tetragonal SrMgSb [I4/mmm] was studied in DFT-HSE06, where its calculated band gap equals 0.00 eV.
Within r²SCAN+rVV10, trigonal NiPtO4 [P-3m1] (SL with (m, n) = (2, 2)) is found to have a hole mass (harmonic mean over directions) of 2.419 m_e.
monoclinic Zr6Si2BC [C2/m] (SL with (m, n) = (1, 1)) was studied in DFT-PBEsol, where its volume equals 17.2 Å³/atom.
orthorhombic ZrPt [Cmcm] was studied in DFT-r2SCAN (remark: doubtful: it includes the strain energy of another functional's geometry), where its formation energy equals -1.22 eV/atom. Experimentally, it has a formation enthalpy of -190 kJ/mol, or -0.99 eV/atom.
rhombohedral ordered CaSi0.5Ge0.5O3 [R-3m] (SL with (m, n) = (2, 2)) was studied in DFT-PBEsol, where its elastic Debye temperature equals 843.1 K.
Within DFT-r2SCAN, LaPt4 [I4/mmm] is found to have a formation energy of -0.58 eV/atom.
triclinic ordered Ni2Al0.5Ga0.5SiGe2 [P1] (SL with (m, n) = (2, 2)) was studied in DFT-PBEsol, where its formation energy equals -0.37 eV/atom.
cubic HfFeIrGa [F-43m] was studied in DFT-PBEsol, where its volume equals 14.3 Å³/atom.
Within MACE-MPA-0 (machine-learned potential), orthorhombic Mo2B3 [Cmcm] is found to have an elastic Debye temperature of 768.1 K.
Within DFT (LDA), CdTe [P63/mmc] is found to have a density of states within about 0.4 eV of the Fermi level of 0.281 states/eV per atom.
hexagonal CsBaSb [P63/mmc] was studied in PET-OMAD-S+D3(BJ) (machine-learned potential), where its bulk modulus equals 24 GPa.
Within DFT-PBEsol, orthorhombic HfV2As [Cmcm] is found to have a volume of 15.5 Å³/atom.
B19 NbPt was studied in revTPSS, where its density of states within about 0.4 eV of the Fermi level equals 0.818 states/eV per atom.
A sheet of ZnSnO3 (two layers, turned 180°, O over a deeper O) was studied in HSE06+D3(BJ) (remark: doubtful), where its electron affinity equals 5.95 eV.
hexagonal SnZnTe2 [P63mc] was studied in r²SCAN+rVV10, where its volume equals 33.2 Å³/atom.
tetragonal Zr2TaAu [P4/mmm] was studied in rev-vdW-DF2, where its density of states within about 0.4 eV of the Fermi level equals 1.021 states/eV per atom.